{"formula": "amorphous InGaZnO4 (cooled at 3 K/ps)", "case": "O atom (bonded to 1 In, 2 Ga and 1 Zn; 2.78 Å from the defect) at an O vacancy holding one H (charge -1; as H on metal; the missing O was bonded to 2 Ga and 1 Zn; nearest metals Ga at 1.6 Å, Zn at 1.7 Å, Ga at 2.1 Å, Ga at 3.1 Å and Zn at 3.5 Å)", "xc": "HSE06 on r²SCAN geometries", "remark": "such values missed their lab check; a learned potential made the glass; it may ionize in a larger cell; metals trap two of the electrons, and in HSE06 such forms are almost never as stable as charge +1", "quadrupole coupling C_Q of ¹⁷O [MHz]": 2.80}
{"formula": "amorphous indium zinc oxide with an atomic In:Zn ratio of 1:2", "case": "O atom (bonded to 4 In; 3.14 Å from the defect) at an O vacancy holding one H (charge +1; as H on metal; the missing O was bonded to 3 In and 1 Zn; nearest metals Zn at 2.1 Å, In at 2.1 Å, In at 2.6 Å, In at 3.1 Å and In at 3.2 Å)", "xc": "HSE06 on r²SCAN geometries", "remark": "such values missed their lab check; a learned potential made the glass", "quadrupole coupling C_Q of ¹⁷O [MHz]": 4.68}